1. Sc₁₀SnSiSe₈ (P4/m): PET-OMAD-S (machine-learned potential) VRH shear modulus G 43.87 GPa, Hill-averaged Young's modulus 111.6 GPa, maximum phonon frequency at Γ (simulation cell) 359.4 1/cm, alloy formation enthalpy from the I4/m parent compounds Sc₅SnSe₄ and Sc₅SiSe₄ 2.387 meV per atom, νH 0.272, isotropic aggregate VP 5.271 km/s
2. ScAlN2 (P2/m): r2SCAN-L computed max. energy gap near EF 1.033 eV, computed occupied-unoccupied gap 1.033 eV
3. intermetallic LaAu₄AgGa₂ (R-3m): GGA-PBEsol (remark: doubtful) DOS within ~0.4 eV of EF 0.356 states/eV per atom
4. Cd₃SSeTe (Imm2), (100)-oriented surface, 8.7 Å slab: r²SCAN E_surf 0.3 J/m²
5. SrAuP (strontium gold phosphide) (P2₁3), (001)-oriented surface, 9.8 Å slab: HSEsol electron affinity 3.5 eV
6. YSi2 (P6/mmm), In substituting for Y, 1 in 8: HSE DOS within ~0.4 eV of EF 0.453 states/eV per atom
7. Hf₂ZnN (hafnium zinc nitride), (11-20) slab, ≈10-Å-thick layer with the outermost Zn substituted by Mn, indices in the ordered crystal's lattice basis: r²SCAN (remark: doubtful) work function Φ 3.3 eV
8. Fe2SiGe7As3P5 (P1): HSE computed energy gap 1.6 eV
9. Y₈GaGe₃Te₄ (R-3m), neutral yttrium vacancy defect (next to 3 Ge and 3 Te), 32-atom supercell, referenced to the pure elements: HSE (remark: doubtful: it includes the strain energy of another functional's geometry) defect formation enthalpy ΔHf 5.1 eV
10. intermetallic Sr₂Cu₄GaSn₃ (P-4m2), neutral gallium on the tin site (4-fold site), 30-atom supercell, referenced to the pure elements: HSE (remark: doubtful: it includes the strain energy of another functional's geometry) defect formation enthalpy ΔHf 0.1 eV
11. Pt2ZnGa2 (P4/mbm), (100) surface, 6.9 Å film: vdW-DF-C09 DOS within ~0.2 eV of EF 0.308 states/eV per atom
12. intermetallic MoRu₆Al₅ (Immm), (001)-oriented surface, 12.7 Å slab: LDA DOS within ~0.2 eV of EF 0.655 states/eV per atom
13. hexagonal close-packed ruthenium, substitutional iridium dopant, 1 of 36 replaced: HSE DOS within ~0.4 eV of EF 0.604 states/eV per atom
14. La₃AgSnS₇ (lanthanum silver tin sulfide) (P6₃), arsenic replacing sulfur (site 3 of 3), 1 of 28 replaced: r2SCAN+D3(BJ) (remark: doubtful: it includes the strain energy of another functional's geometry) energy of substitution 2.9 eV
15. CrAl (P4/nmm), (100) surface, 11.9 Å film: r²SCAN work function Φ 4.3 eV
16. intermetallic Ir₆CoNi (C2/m), neutral cobalt on the iridium site (next to 1 Co, 8 Ir and 3 Ni), 32-atom supercell, referenced to the pure elements: MACE-MPA-0 (machine-learned potential) defect formation enthalpy ΔHf 0.1 eV